When AlCuPt₂Y (I4̄m2) is calculated with r2SCAN, the ⟨V_Bader⟩(Y) is 14.5 Å³, the ⟨V_Bader⟩(Pt) is 26.8 Å³, the ⟨V_Bader⟩(Cu) is 13.8 Å³ and the ⟨V_Bader⟩(Al) is 6.7 Å³. We ran r2SCAN on Ga₃ZnSr (I4̄m2) and found that its optical reflectivity R at 450 nm is 60 %, its optical reflectivity R at 550 nm is 60 %, its optical reflectivity R at 633 nm is 55 % and its optical reflectivity R at 650 nm is 54 %.